Computed values

Zn4Se3S (P-43m) was studied in a photodiode's simulation (drift-diffusion, with HSE06's gap and AMSET on r²SCAN's bands) (remark: for evenly absorbed light, since the calculation absorbs none), where its photodiode f_3dB equals 17.51 GHz and its J_sat equals 4350.2 A/cm².
AsPO5 (P2_12_12_1) was studied in a photodiode's simulation (drift-diffusion, with HSE06's gap and AMSET on r²SCAN's bands), where its photodiode f_3dB equals 0.63 GHz, its bandwidth-efficiency product equals 0.43 GHz, its J_sat equals 169.6 A/cm² and its photodiode quantum efficiency (QE) at 248 nm equals 68 %.
Within a photodiode's simulation (drift-diffusion, with HSE06's gap and AMSET on r²SCAN's bands), Sn2MoO5 (P21/c) is found to have a photodiode f_3dB of 0.17 GHz, a bandwidth-efficiency product of 0.17 GHz, a J_sat of 21.8 A/cm² and a photodiode quantum efficiency (QE) at 248 nm of 100 %.
Within a photodiode's simulation (drift-diffusion, with HSE06's gap and carriers and r²SCAN's spectrum), wurtzite-derived ZnSiN2 (remark: for evenly absorbed light, since the calculation absorbs none) is found to have a photodiode f_3dB of 33.71 GHz and a J_sat of 20407.5 A/cm².
BaSiO3 (P212121) was studied in a photodiode's simulation (drift-diffusion, with HSE06's gap and AMSET on r²SCAN's bands) (remark: for evenly absorbed light, since the calculation absorbs none), where its photodiode f_3dB equals 0.05 GHz and its J_sat equals 15.4 A/cm².
Al2MoO6 (aluminum molybdenum oxide) (P4_2/mnm) was studied in a photodiode's simulation (drift-diffusion, with HSE06's gap and AMSET on r²SCAN's bands), where its photodiode f_3dB equals 2.54 GHz, its bandwidth-efficiency product equals 2.54 GHz, its J_sat equals 335.9 A/cm² and its photodiode quantum efficiency (QE) at 193 nm equals 100 %.
Within a photodiode's simulation (drift-diffusion, with HSE06's gap and AMSET on r²SCAN's bands), Na2Cs2B10O17 (C2/c) (remark: for evenly absorbed light, since the calculation absorbs none) is found to have a photodiode f_3dB of 0.08 GHz and a J_sat of 14.7 A/cm².
Within a photodiode's simulation (drift-diffusion, with HSE06's gap and AMSET on r²SCAN's bands), Hg3MoO6 (mercury molybdenum oxide) (P-1) is found to have a photodiode f_3dB of 0.63 GHz, a bandwidth-efficiency product of 0.63 GHz, a J_sat of 62.5 A/cm² and a photodiode quantum efficiency (QE) at 355 nm of 100 %.
BaIn2I6 (barium indium iodide) (R3) was studied in a photodiode's simulation (drift-diffusion, with HSE06's gap and AMSET on r²SCAN's bands), where its photodiode f_3dB equals 0.12 GHz, its bandwidth-efficiency product equals 0.02 GHz, its J_sat equals 19.7 A/cm² and its photodiode quantum efficiency (QE) at 355 nm equals 13 %.
HgIn2S4 (Fd-3m) (wavelength: 355, thickness: 2000, diameter: 50, bias: 3, gap: HSE06, bands: hse06) was studied in a photodiode's simulation (drift-diffusion, with HSE06's gap and carriers and r²SCAN's spectrum), where its photodiode f_3dB equals 9.45 GHz, its photodiode quantum efficiency (QE) at 355 nm equals 100 %, its bandwidth-efficiency product equals 9.45 GHz and its J_sat equals 598.8 A/cm².
Within a photodiode's simulation (drift-diffusion, with HSE06's gap and AMSET on r²SCAN's bands), MgCrO4 (magnesium chromium oxide) (Cmcm) is found to have a photodiode f_3dB of 0.66 GHz, a bandwidth-efficiency product of 0.66 GHz, a J_sat of 37.7 A/cm² and a photodiode quantum efficiency (QE) at 193 nm of 100 %.
MgHgZn2S4 (magnesium mercury zinc sulfide) (I-42m) (wavelength: 355, thickness: 2000, diameter: 50, bias: 3, gap: HSE06, bands: semilocal, hole mobility: 130) was studied in a photodiode's simulation (drift-diffusion from r²SCAN and HSE06, with an input set by hand) (remark: with an input set by hand), where its photodiode f_3dB equals 6.34 GHz, its photodiode quantum efficiency (QE) at 355 nm equals 100 %, its bandwidth-efficiency product equals 6.34 GHz and its J_sat equals 331.7 A/cm².